Simulation summary

Compound & Space group & Case & Method & Remark & κ$_{lat}$ at 300 K with the defects modeled as pure mass disorder [W/(m K)] \\
\hline
4H-SiC & P63mc & Na on C's site, 4H polytype, hexagonal (h) C site, charge +3, Na relaxed off the site, like an interstitial beside a vacancy, no free-carrier scattering, 1e20 defects/cm³, averaged over directions & HSE06 (partly with r²SCAN force constants) + T-matrix and Boltzmann transport & the same calculation in r2SCAN missed its lab check on dopants that give free carriers; from a small supercell, whose images affect the defect strongly & 435 \\